Computed values

| Compound | Case | Method | Remark | Hf 4f7/2 BE (vs. E_vac of the adsorbate-free surface, one-point calibration to experiment) [eV] |
|---|---|---|---|---|
| hydroxylated m-HfO2(-111) slab with 2.3 singly coordinated and 2.3 bridge-bonded OH groups per nm² of surface | surface Hf atom (bonded to 6 O, and to O of the adsorbate; 1.8 Å below the adsorbate-free surface's top heavy atom) beside intact adsorbed HCOOH, coverage 0.76 per nm² | r²SCAN ΔSCF on r²SCAN+rVV10 geometries | its lab check passed, but had no case like this; its calibration, in a metal, may not carry over; at best metastable, as a reacted form is lower; less sure for a transition metal in a compound | 21.56 |